DFT results

We ran DFT (PBEsol) on tetragonal Au2AgZn(110) in P4/mmm (6.3 Å thick film) and found that its surface energy is 1.07 J/m2. When tetragonal MnSn4Te5(110) in I4 (13.8 Å thick film) is calculated with PBEsol+DMFT (remark: not the ground state), the largest lasting moment of a d shell in the paramagnet is 4.812 μB and the largest instantaneous moment of a d shell is 4.833 μB. We ran r2SCAN meta-GGA on neutral antisite N on the C sublattice in trigonal KNiAu3C6N6 in P312 (34-atom host supercell) and found that its net spin moment of the cell is 3 μB and its largest spin moment on one atom is 1.704 μB. When Co2SiGe3 in Pn-3m is calculated with SOGGA11, the bulk modulus is 125 GPa. When cubic Ta3Al in Pm-3n is calculated with r2SCAN meta-GGA, the lattice constant a is 5.179 Å. We ran r2SCAN meta-GGA on rhombohedral Ca2Pd6Si(0001) in R-3m (10.1 Å thick film) and found that its calculated band gap is 0.00 eV. When monoclinic Ti2V3Si4(010) in P21/c (12.8 Å thick film) is calculated with r2SCAN meta-GGA, the mean distance to the nearest neighbour is 2.435 Å, the distance between the film's outermost nuclei is 11.75 Å and the shortest distance between two atoms is 2.339 Å. We ran BLYP on monoclinic ordered Mg0.5Cd0.5Te(010) in Cm (11.4 Å thick film) and found that its ionization energy is 5.13 eV.